Simulation summary

r²SCAN+D3(BJ) predicts that C₁₄H₁₄N₄O₆ [P-1, #2] has a ΔE_f of -0.42 eV atom⁻¹.
r²SCAN+SOC gives BaPdGa [P2₁/c, #14] (remark: doubtful: it includes the strain energy of another functional's geometry) a ΔE_f of -0.70 eV atom⁻¹.
HSE06 predicts that Al₇AsSb₆ [I-4m2, #119] has a ΔE_f of -0.32 eV atom⁻¹.
r²SCAN+rVV10 predicts that TaCr2Co5 [Cmmm] has a ΔE_f of 0.28 eV atom⁻¹.
PET-OMat-S (machine-learned potential) gives CrCu4Rh2Pd [P-4m2] a ΔE_f of 0.03 eV atom⁻¹.
PBEsol predicts that HfNiGe [Pnma] has a ΔE_f of -0.81 eV atom⁻¹.
r2SCAN gives TiNbInC [P-3m1, #164] a ΔE_f of -0.70 eV atom⁻¹.
SevenNet-l3i5+D3(BJ) (machine-learned potential) gives NaScTi₂O₆ [R3, #146] a ΔE_f of -3.05 eV atom⁻¹.